Within r2SCAN, Y3MnFe8 in R3m is found to have a net spin moment of 1.73 μ_B/atom.